Simulation summary

According to vdW-DF2, a (100) slab of Ni4Co4Mn (approximately 11 Å thick, indexed in the ordered unit cell, with Pt on the outermost Ni sites) has a vacuum work function of 5.38 eV.
At the r2SCAN+D3(BJ) level, ZrNbTe4 (P-3m1) shows a mean density of states in a window of roughly ±0.4 eV centred on EF of 0.460 states/eV per atom.